Relaxed structures from a DFT study of Ni on Ge's site at the 90° Shockley partial in Ge (Fd-3m)

They can include metastable forms and reference structures, such as a clean host or a free molecule. Learned potentials proposed many of the starting structures, and made any amorphous part.

The defect in the dipole's cell (Ge575Ni), relaxed in r2SCAN:
576
Lattice="19.6666 -19.7399 -0.006 21.9507 19.7399 -0.0039 0 0 16.0607" pbc="T T T"
Ge 17.172 -13.569 0.043
Ge 24.101 -13.558 0.038
Ge 19.486 -12.744 0.033
Ge 26.369 -12.688 0.028
Ge 12.453 -10.289 0.031
Ge 14.791 -9.453 -0.004
Ge 10.132 -6.042 0.047
Ge 32.07 6.038 0.044
Ge 34.4 6.943 0.046
Ge 27.414 9.456 -0.004
Ge 29.753 10.289 0.03
Ge 15.814 12.749 -0.002
Ge 22.71 12.746 0.033
Ge 18.096 13.574 0.03
Ge 25.022 13.567 0.044
Ge 21.931 -16.857 0.096
Ge 17.269 -16.032 0.082
Ge 7.8 -6.946 0.052
Ge 10.121 -3.518 0.069
Ge 33.169 -2.992 0.103
Ge 5.274 -2.869 0.111
Ge 36.905 2.868 0.09
Ge 9.039 3.032 0.114
Ge 32.069 3.509 0.067
Ge 4.535 3.728 0.098
Ge 17.991 16.026 0.086
Ge 24.917 16.028 0.087
Ge 20.261 16.867 0.087
Ge 39.561 -0.419 0.153
Ge 2.579 0.422 0.194
Ge 37.166 0.4 0.195
Ge 4.936 -0.409 0.264
Ge 9.487 0.653 0.546
Ge 32.691 -0.625 0.585
Ge 30.332 -0.655 1.546
Ge 11.865 0.67 1.489
Ge 16.454 -0.412 1.762
Ge 23.4 -0.405 1.837
Ge 18.816 0.417 1.826
Ge 25.756 0.425 1.786
Ge 29.774 -10.224 1.938
Ge 32.088 -7.09 1.935
Ge 25.226 -6.991 1.943
Ge 20.664 -6.162 1.942
Ge 27.525 -6.187 1.921
Ge 27.585 -3.75 1.887
Ge 20.776 -3.699 1.903
Ge 13.732 -3.628 1.897
Ge 29.893 -3.039 1.873
Ge 16.135 -2.862 1.891
Ge 23.109 -2.858 1.894
Ge 19.101 2.871 1.888
Ge 26.07 2.874 1.902
Ge 12.307 3.053 1.862
Ge 28.469 3.645 1.913
Ge 21.436 3.708 1.9
Ge 14.62 3.76 1.875
Ge 14.676 6.202 1.916
Ge 21.544 6.17 1.94
Ge 16.974 7.013 1.932
Ge 10.118 7.102 1.937
Ge 12.431 10.238 1.943
Ge 20.654 -13.566 2.047
Ge 15.99 -12.749 2.046
Ge 22.948 -12.735 2.038
Ge 15.969 -10.275 2.008
Ge 22.913 -10.279 1.993
Ge 18.298 -9.456 1.994
Ge 11.287 -9.426 2.041
Ge 25.204 -9.436 1.982
Ge 18.334 -6.989 1.952
Ge 11.304 -6.914 2.042
Ge 34.355 -6.235 2.03
Ge 13.663 -6.115 1.957
Ge 28.539 6.127 1.964
Ge 7.847 6.257 2.047
Ge 30.901 6.916 2.041
Ge 23.874 6.996 1.952
Ge 30.918 9.428 2.039
Ge 16.992 9.464 1.967
Ge 23.907 9.462 1.993
Ge 19.289 10.288 1.988
Ge 26.237 10.28 2.007
Ge 19.248 12.743 2.031
Ge 26.212 12.754 2.045
Ge 21.541 13.573 2.042
Ge 18.465 -16.853 2.097
Ge 20.759 -16.024 2.092
Ge 13.665 -13.589 2.063
Ge 6.588 -6.147 2.066
Ge 34.295 -3.804 2.092
Ge 6.507 -3.671 2.104
Ge 36.518 -2.885 2.105
Ge 8.826 -2.768 2.116
Ge 33.374 2.778 2.117
Ge 5.685 2.896 2.116
Ge 35.693 3.676 2.094
Ge 7.907 3.826 2.11
Ge 21.431 16.03 2.089
Ge 23.723 16.857 2.099
Ge 1.444 -0.421 2.181
Ge 40.698 0.42 2.16
Ge 36.146 -0.434 2.279
Ge 6.048 0.444 2.294
Ge 8.43 -0.324 2.482
Ge 33.774 0.344 2.501
Ge 12.933 -0.309 3.574
Ge 29.273 0.32 3.612
Ge 15.335 0.428 3.748
Ge 19.931 -0.416 3.845
Ge 26.879 -0.414 3.767
Ge 28.626 -9.443 3.947
Ge 28.63 -7.025 3.931
Ge 30.945 -6.32 3.93
Ge 24.115 -6.146 3.945
Ge 30.947 -3.919 3.899
Ge 17.284 -3.697 3.907
Ge 24.22 -3.687 3.905
Ge 19.643 -2.871 3.906
Ge 26.537 -2.861 3.884
Ge 12.561 -2.76 3.897
Ge 22.283 0.43 3.85
Ge 29.644 2.772 3.907
Ge 15.671 2.877 3.876
Ge 22.564 2.884 3.908
Ge 17.988 3.705 3.898
Ge 24.923 3.71 3.913
Ge 11.256 3.933 3.895
Ge 18.088 6.169 3.938
Ge 11.26 6.335 3.932
Ge 13.576 7.037 3.931
Ge 19.493 -12.738 4.05
Ge 26.367 -12.69 4.042
Ge 12.454 -10.285 4.048
Ge 19.461 -10.276 4.007
Ge 26.336 -10.256 3.993
Ge 14.793 -9.45 4.012
Ge 21.772 -9.446 3.996
Ge 14.825 -6.965 3.97
Ge 21.805 -6.985 3.955
Ge 17.179 -6.164 3.954
Ge 25.027 6.176 3.957
Ge 20.403 6.995 3.952
Ge 27.379 6.978 3.974
Ge 13.578 9.456 3.951
Ge 20.432 9.455 3.991
Ge 27.411 9.461 4.013
Ge 15.868 10.269 3.988
Ge 22.744 10.283 4.005
Ge 29.753 10.287 4.048
Ge 15.837 12.702 4.034
Ge 22.709 12.746 4.044
Ge 18.105 13.567 4.048
Ge 21.928 -16.857 4.108
Ge 17.284 -16.022 4.101
Ge 17.181 -13.56 4.06
Ge 24.1 -13.56 4.052
Ge 7.799 -6.947 4.069
Ge 10.132 -6.042 4.063
Ge 10.12 -3.518 4.085
Ge 33.166 -3.013 4.115
Ge 5.273 -2.869 4.122
Ge 36.927 2.878 4.115
Ge 9.037 3.029 4.129
Ge 32.084 3.527 4.088
Ge 4.532 3.727 4.112
Ge 32.073 6.048 4.063
Ge 34.406 6.95 4.063
Ge 25.021 13.567 4.057
Ge 18.005 16.02 4.102
Ge 24.917 16.029 4.1
Ge 20.273 16.863 4.109
Ge 39.625 -0.415 4.194
Ge 2.569 0.42 4.197
Ge 4.929 -0.409 4.27
Ge 37.274 0.419 4.252
Ge 32.72 -0.64 4.573
Ge 9.485 0.651 4.562
Ge 30.35 -0.653 5.535
Ge 11.863 0.669 5.505
Ge 16.456 -0.411 5.783
Ge 18.82 0.418 5.85
Ge 25.767 0.426 5.799
Ge 32.087 -7.086 5.947
Ge 27.529 -6.182 5.934
Ge 20.777 -3.697 5.918
Ge 27.591 -3.743 5.898
Ge 13.732 -3.628 5.914
Ge 29.903 -3.037 5.885
Ge 16.136 -2.862 5.909
Ge 23.11 -2.855 5.908
Ge 23.408 -0.403 5.851
Ge 19.1 2.874 5.905
Ge 26.075 2.875 5.913
Ge 12.306 3.051 5.879
Ge 28.476 3.643 5.919
Ge 21.435 3.709 5.921
Ge 14.619 3.758 5.893
Ge 14.677 6.199 5.936
Ge 15.97 -10.273 6.024
Ge 22.915 -10.275 6.009
Ge 29.774 -10.224 5.951
Ge 18.3 -9.454 6.01
Ge 25.206 -9.432 5.996
Ge 18.336 -6.988 5.968
Ge 25.229 -6.987 5.957
Ge 20.665 -6.16 5.958
Ge 34.361 -6.247 6.041
Ge 13.664 -6.115 5.974
Ge 28.542 6.126 5.975
Ge 21.542 6.172 5.958
Ge 16.977 7.005 5.956
Ge 23.873 6.997 5.971
Ge 10.117 7.102 5.951
Ge 16.997 9.453 5.996
Ge 23.905 9.463 6.01
Ge 12.43 10.24 5.955
Ge 19.292 10.283 6.005
Ge 26.235 10.282 6.025
Ge 19.256 12.736 6.046
Ge 18.476 -16.85 6.117
Ge 20.767 -16.019 6.11
Ge 13.669 -13.59 6.079
Ge 20.659 -13.563 6.064
Ge 15.993 -12.747 6.062
Ge 22.952 -12.731 6.054
Ge 11.288 -9.426 6.058
Ge 11.304 -6.914 6.059
Ge 6.585 -6.143 6.08
Ge 34.301 -3.819 6.1
Ge 6.504 -3.668 6.119
Ge 36.524 -2.893 6.113
Ge 8.825 -2.767 6.131
Ge 33.383 2.771 6.133
Ge 5.681 2.895 6.131
Ge 35.699 3.675 6.113
Ge 7.905 3.825 6.124
Ge 7.846 6.256 6.062
Ge 30.904 6.912 6.062
Ge 30.919 9.426 6.058
Ge 26.21 12.756 6.061
Ge 21.548 13.569 6.06
Ge 21.442 16.026 6.106
Ge 23.731 16.856 6.117
Ge 1.473 -0.42 6.206
Ge 40.747 0.427 6.192
Ge 36.174 -0.439 6.279
Ge 6.038 0.443 6.306
Ge 8.423 -0.324 6.496
Ge 33.804 0.333 6.49
Ge 12.93 -0.309 7.589
Ge 29.298 0.333 7.615
Ge 26.903 -0.412 7.775
Ge 15.33 0.427 7.763
Ge 28.634 -7.02 7.943
Ge 30.947 -6.312 7.942
Ge 30.961 -3.911 7.912
Ge 17.287 -3.696 7.923
Ge 24.223 -3.684 7.918
Ge 19.649 -2.87 7.924
Ge 26.54 -2.856 7.895
Ge 12.56 -2.76 7.912
Ge 19.949 -0.415 7.866
Ge 22.312 0.426 7.878
Ge 29.652 2.78 7.915
Ge 15.67 2.875 7.892
Ge 22.573 2.883 7.925
Ge 17.988 3.702 7.917
Ge 24.934 3.703 7.933
Ge 11.255 3.936 7.911
Ge 11.26 6.34 7.948
Ge 13.574 7.045 7.948
Ge 19.462 -10.276 8.023
Ge 26.339 -10.253 8.008
Ge 14.792 -9.453 8.027
Ge 21.774 -9.445 8.012
Ge 28.629 -9.439 7.961
Ge 14.826 -6.966 7.986
Ge 21.808 -6.984 7.971
Ge 17.18 -6.165 7.97
Ge 24.119 -6.143 7.96
Ge 18.091 6.163 7.959
Ge 25.03 6.171 7.974
Ge 20.403 6.996 7.97
Ge 27.384 6.971 7.99
Ge 13.576 9.467 7.968
Ge 20.434 9.456 8.01
Ge 27.412 9.457 8.028
Ge 15.866 10.278 8.01
Ge 22.745 10.284 8.023
Ge 21.931 -16.856 8.127
Ge 17.286 -16.024 8.118
Ge 17.182 -13.563 8.076
Ge 24.102 -13.558 8.069
Ge 19.494 -12.738 8.066
Ge 26.369 -12.687 8.058
Ge 12.454 -10.288 8.064
Ge 7.797 -6.942 8.082
Ge 10.131 -6.041 8.078
Ge 10.119 -3.516 8.1
Ge 33.187 -3.023 8.119
Ge 5.274 -2.868 8.142
Ge 36.932 2.867 8.131
Ge 9.036 3.032 8.144
Ge 32.096 3.495 8.119
Ge 4.535 3.729 8.129
Ge 32.078 6.031 8.083
Ge 34.405 6.943 8.078
Ge 29.75 10.294 8.059
Ge 15.835 12.717 8.058
Ge 22.711 12.746 8.064
Ge 18.11 13.562 8.057
Ge 25.022 13.569 8.075
Ge 18.013 16.01 8.109
Ge 24.918 16.03 8.119
Ge 20.278 16.861 8.12
Ge 39.637 -0.417 8.201
Ge 2.577 0.422 8.226
Ge 4.934 -0.408 8.296
Ge 37.293 0.41 8.254
Ge 32.79 -0.642 8.576
Ge 9.482 0.653 8.576
Ge 30.415 -0.636 9.523
Ge 11.861 0.67 9.519
Ge 16.453 -0.412 9.795
Ge 25.839 0.414 9.841
Ge 27.535 -6.173 9.945
Ge 20.784 -3.698 9.935
Ge 27.597 -3.735 9.905
Ge 13.731 -3.628 9.928
Ge 29.903 -3.006 9.883
Ge 16.135 -2.862 9.923
Ge 23.122 -2.856 9.928
Ge 23.452 -0.407 9.881
Ge 18.816 0.417 9.86
Ge 19.102 2.871 9.92
Ge 26.092 2.87 9.934
Ge 12.305 3.052 9.894
Ge 28.492 3.631 9.943
Ge 21.437 3.71 9.934
Ge 14.618 3.759 9.907
Ge 14.677 6.201 9.949
Ge 15.962 -10.287 10.039
Ge 22.917 -10.274 10.025
Ge 29.776 -10.213 9.967
Ge 18.294 -9.463 10.025
Ge 25.209 -9.428 10.011
Ge 32.086 -7.062 9.967
Ge 18.334 -6.993 9.983
Ge 25.234 -6.983 9.972
Ge 20.666 -6.163 9.974
Ge 13.663 -6.115 9.988
Ge 28.547 6.119 9.993
Ge 21.544 6.172 9.973
Ge 16.976 7.006 9.971
Ge 23.874 6.997 9.985
Ge 10.119 7.109 9.968
Ge 16.997 9.455 10.012
Ge 23.907 9.463 10.025
Ge 12.431 10.255 9.974
Ge 19.292 10.287 10.022
Ge 26.236 10.281 10.04
Ge 18.473 -16.854 10.135
Ge 20.765 -16.021 10.128
Ge 13.65 -13.625 10.092
Ge 20.658 -13.564 10.08
Ge 15.979 -12.769 10.077
Ge 22.953 -12.731 10.07
Ge 11.288 -9.424 10.071
Ge 11.304 -6.912 10.073
Ge 34.357 -6.221 10.067
Ge 6.586 -6.145 10.097
Ge 6.506 -3.669 10.136
Ge 36.532 -2.906 10.112
Ge 8.825 -2.767 10.148
Ge 5.686 2.899 10.148
Ge 35.674 3.621 10.127
Ge 7.908 3.829 10.141
Ge 7.849 6.262 10.077
Ge 30.901 6.927 10.064
Ge 30.917 9.435 10.065
Ge 19.252 12.741 10.066
Ge 26.212 12.754 10.077
Ge 21.545 13.571 10.077
Ge 21.436 16.028 10.124
Ge 23.727 16.858 10.136
Ge 34.277 -3.778 10.154
Ge 1.461 -0.418 10.23
Ge 40.725 0.421 10.218
Ge 33.365 2.646 10.167
Ge 36.2 -0.457 10.269
Ge 6.046 0.446 10.327
Ge 8.427 -0.323 10.514
Ge 33.821 0.131 10.628
Ge 12.93 -0.309 11.602
Ge 29.492 0.297 11.689
Ge 27.01 -0.434 11.819
Ge 15.33 0.428 11.776
Ge 30.984 -3.802 11.927
Ge 17.287 -3.697 11.936
Ge 24.238 -3.684 11.937
Ge 19.648 -2.872 11.936
Ge 26.567 -2.866 11.922
Ge 12.56 -2.76 11.927
Ge 19.941 -0.416 11.872
Ge 22.3 0.427 11.876
Ge 29.681 2.776 11.941
Ge 15.67 2.876 11.906
Ge 22.573 2.883 11.937
Ge 17.988 3.702 11.93
Ge 24.934 3.705 11.943
Ge 11.256 3.937 11.926
Ge 19.459 -10.279 12.038
Ge 26.35 -10.235 12.023
Ge 14.794 -9.452 12.041
Ge 21.772 -9.447 12.027
Ge 28.644 -9.409 11.976
Ge 14.827 -6.965 12
Ge 21.809 -6.985 11.986
Ge 28.656 -6.979 11.959
Ge 17.18 -6.165 11.985
Ge 30.973 -6.234 11.956
Ge 24.123 -6.144 11.976
Ge 18.091 6.164 11.973
Ge 25.031 6.172 11.987
Ge 11.26 6.34 11.962
Ge 13.575 7.043 11.96
Ge 20.403 6.997 11.985
Ge 27.385 6.971 12.003
Ge 13.575 9.466 11.979
Ge 20.433 9.457 12.026
Ge 27.414 9.456 12.042
Ge 15.863 10.279 12.023
Ge 22.745 10.284 12.037
Ge 21.935 -16.853 12.143
Ge 17.275 -16.033 12.134
Ge 17.173 -13.571 12.091
Ge 24.108 -13.55 12.084
Ge 19.488 -12.743 12.081
Ge 26.376 -12.674 12.073
Ge 12.458 -10.284 12.076
Ge 7.799 -6.946 12.099
Ge 10.131 -6.042 12.093
Ge 10.12 -3.517 12.116
Ge 33.165 -2.729 12.086
Ge 36.917 2.85 12.145
Ge 32.09 3.548 12.088
Ge 4.539 3.734 12.145
Ge 32.077 6.064 12.076
Ge 34.406 6.95 12.087
Ge 29.753 10.289 12.076
Ge 15.829 12.721 12.071
Ge 22.71 12.746 12.079
Ge 18.105 13.567 12.081
Ge 25.022 13.568 12.09
Ge 17.998 16.017 12.127
Ge 24.917 16.029 12.135
Ge 20.268 16.861 12.14
Ge 5.274 -2.868 12.157
Ge 39.608 -0.421 12.237
Ge 2.577 0.424 12.243
Ge 9.037 3.032 12.16
Ge 4.934 -0.408 12.311
Ge 37.241 0.386 12.292
Ni 32.529 -0.504 12.479
Ge 9.486 0.653 12.592
Ge 11.863 0.67 13.535
Ge 30.516 -0.631 13.738
Ge 16.453 -0.412 13.808
Ge 25.805 0.414 13.813
Ge 20.78 -3.7 13.946
Ge 27.61 -3.741 13.943
Ge 13.731 -3.628 13.943
Ge 29.916 -3 13.947
Ge 16.135 -2.863 13.937
Ge 23.117 -2.859 13.937
Ge 23.429 -0.408 13.871
Ge 18.816 0.416 13.872
Ge 19.102 2.87 13.933
Ge 26.087 2.867 13.941
Ge 12.307 3.053 13.908
Ge 21.437 3.709 13.946
Ge 14.62 3.76 13.921
Ge 22.916 -10.276 14.039
Ge 29.775 -10.212 13.98
Ge 18.292 -9.465 14.04
Ge 25.208 -9.43 14.027
Ge 32.076 -7.063 13.968
Ge 18.332 -6.994 13.997
Ge 25.235 -6.986 13.989
Ge 20.664 -6.165 13.988
Ge 27.536 -6.176 13.97
Ge 34.327 -6.175 14.044
Ge 13.663 -6.116 14.002
Ge 28.488 3.633 13.95
Ge 28.546 6.119 14.004
Ge 14.677 6.201 13.963
Ge 21.544 6.171 13.987
Ge 16.976 7.007 13.985
Ge 23.874 6.997 13.998
Ge 10.119 7.11 13.981
Ge 16.996 9.457 14.025
Ge 23.907 9.463 14.04
Ge 12.429 10.256 13.98
Ge 19.291 10.288 14.038
Ge 18.471 -16.854 14.148
Ge 20.764 -16.022 14.141
Ge 13.641 -13.62 14.105
Ge 20.657 -13.565 14.094
Ge 15.973 -12.769 14.091
Ge 22.951 -12.732 14.084
Ge 15.96 -10.288 14.054
Ge 11.288 -9.427 14.085
Ge 11.304 -6.914 14.087
Ge 6.587 -6.145 14.111
Ge 34.249 -3.707 14.079
Ge 36.512 -2.889 14.136
Ge 33.305 2.733 14.125
Ge 35.656 3.627 14.131
Ge 7.849 6.262 14.092
Ge 30.905 6.915 14.083
Ge 30.919 9.427 14.084
Ge 26.237 10.28 14.054
Ge 19.251 12.742 14.082
Ge 26.212 12.754 14.092
Ge 21.545 13.57 14.093
Ge 21.433 16.026 14.138
Ge 23.725 16.857 14.15
Ge 6.506 -3.669 14.151
Ge 8.826 -2.767 14.162
Ge 1.462 -0.42 14.244
Ge 40.726 0.423 14.231
Ge 5.686 2.898 14.163
Ge 7.909 3.829 14.155
Ge 36.001 -0.466 14.265
Ge 6.047 0.445 14.341
Ge 33.482 0.222 14.412
Ge 8.429 -0.323 14.529
Ge 12.931 -0.31 15.617
Ge 29.259 0.321 15.679
Ge 26.873 -0.422 15.823
Ge 15.331 0.427 15.79
Ge 19.647 -2.872 15.949
Ge 26.537 -2.867 15.933
Ge 12.56 -2.761 15.942
Ge 19.94 -0.417 15.884
Ge 22.299 0.426 15.885
Ge 15.671 2.875 15.92
Ge 22.571 2.882 15.949
Ge 17.989 3.701 15.944
Ge 11.257 3.938 15.94
Ge 26.338 -10.254 16.04
Ge 21.77 -9.449 16.041
Ge 28.628 -9.44 15.994
Ge 14.825 -6.966 16.014
Ge 21.805 -6.988 16
Ge 28.633 -7.023 15.98
Ge 30.948 -6.32 15.982
Ge 17.179 -6.166 15.999
Ge 24.116 -6.148 15.99
Ge 30.957 -3.921 15.957
Ge 17.286 -3.697 15.95
Ge 24.22 -3.689 15.952
Ge 29.63 2.769 15.966
Ge 24.931 3.704 15.953
Ge 18.091 6.163 15.986
Ge 25.031 6.171 16
Ge 11.26 6.341 15.976
Ge 13.575 7.047 15.973
Ge 20.403 6.996 15.999
Ge 27.384 6.971 16.016
Ge 13.573 9.469 15.99
Ge 20.433 9.456 16.039
Ge 15.855 10.3 16.022
Ge 19.458 -10.28 16.052
Ge 22.745 10.284 16.052
